crystal & system & method & remark & d$_{min}$(Cl_molecule–W_surface) [angstrom] & d$_{min}$(Mo_molecule–W_surface) [angstrom] & height of the precursor Mo atom above the topmost heavy atom of the undisturbed layer [angstrom] & net Bader charge of the adsorbed molecule [e] \\
\hline
clean W(110) surface & MoCl5 adsorbed on a full inhibitor layer of (dimethylamino)dimethyl(octyl)silane (bound by SiMe2(nOct)(NMe2) → SiC11H26N* + CH3*; 1.3 per nm²), slab cell with a surface area of 1.48 nm² & r2SCAN+rVV10 & the inhibitors move aside, over an unknown barrier & 2.51 & 2.52 & -5.1 & -1.98 \\